With r²SCAN, we obtain for BaSrPb6 (space group R3m) a magnetic moment of 0.00 μB per atom.
With r²SCAN, we obtain for Ga2Ca2Se2S3 (space group P-3m1) a magnetic moment of 0.00 μB per atom.
Calculations on Hf8CN4 (space group R-3m) with r²SCAN yield a magnetic moment of 0.00 μB per atom.
With r²SCAN, we obtain for weberite-type TaY3O7 (space group C2221) a magnetic moment of 0.00 μB per atom.
Calculations on Mn3Co4Al (space group I4/mmm) with r²SCAN yield a magnetic moment of 1.50 μB per atom.
Calculations on Zr4MgO9 (space group C2/m) with r²SCAN yield a magnetic moment of 0.00 μB per atom.
With r²SCAN, we obtain for ZrSc5N4 (space group C2/m) a magnetic moment of 0.00 μB per atom.
Calculations on wurtzite-derived Zn2PN3 with r²SCAN yield a magnetic moment of 0.00 μB per atom.
Calculations on PdBaO3 (space group Pm-3m) with r²SCAN yield a magnetic moment of 0.11 μB per atom.
With r²SCAN, we obtain for SnLa4Sb2 (space group I-42d) (remark: the magnetic order is undecided) a magnetic moment of 0.22 μB per atom.
Calculations on Ga3InO6 (space group P-1) with r²SCAN yield a magnetic moment of 0.00 μB per atom.
Calculations on CdFe2Tm6 (space group Immm) with r²SCAN (remark: 4f moments left out) yield a magnetic moment of 0.25 μB per atom.
With PBEsol, we obtain for HfK2O3 (space group Pnma) a magnetic moment of 0.00 μB per atom.
With PBEsol, we obtain for Zn3Au2Sr (space group P6/mmm) a magnetic moment of 0.00 μB per atom.
Calculations on CuTiSiAs (space group P4/nmm) with r²SCAN yield a magnetic moment of 0.00 μB per atom.
With r²SCAN, we obtain for Hf2S (space group P63/mmc) a magnetic moment of 0.00 μB per atom.